DFT results

compound & space group & functional & remark & heat of formation [eV/atom] & lab value \\
\hline
TiMo2NbO8 & #35 & WC & doubtful: it includes the strain energy of another functional's geometry & -2.38 & - \\
Mo4AlS8 & F-43m & PET-OMat-S (machine-learned potential) & - & -0.88 & - \\
Rb2KNiF6 & P-1 & PBE+U & - & -2.66 & - \\
ordered Hf0.5Zr0.5O2 & #59 & DFT (PBE) & - & -3.40 & - \\
LaYO3 & R-3c & PW91 & - & -3.53 & - \\
ScGaO3 & C2/c & r2SCAN+rVV10 & doubtful: it includes the strain energy of another functional's geometry & -2.85 & - \\
Au2PbPAs & #38 & DFT (PBEsol) & - & 0.05 & - \\
Ga5AlP6 & #8 & DFT (PBE) & - & -0.45 & - \\
LiPd2Sn & #225 & DFT (r2SCAN) & - & -0.65 & - \\
SbBiCl4I4 & #47 & r2SCAN+rVV10 & doubtful: it includes the strain energy of another functional's geometry & -0.70 & - \\
CdCu3S4 & P4mm & DFT-LDA & - & -0.11 & - \\
BaPb & Cmcm & DFT (PBE) & doubtful: it includes the strain energy of another functional's geometry & -0.60 & formation enthalpy -150 kJ/mol, or -0.7773 eV/atom \\
Be2BiI & #156 & PBE+D3(BJ) & - & 0.28 & - \\
CuPt-ordered Ga2PAs & R3m & DFT (PBE) & - & -0.37 & - \\
AsSbSTe2 & #160 & DFT (r2SCAN) & doubtful: it includes the strain energy of another functional's geometry & -0.08 & - \\
BaSrHf2O6 & #123 & DFT (PBE) & - & -3.36 & - \\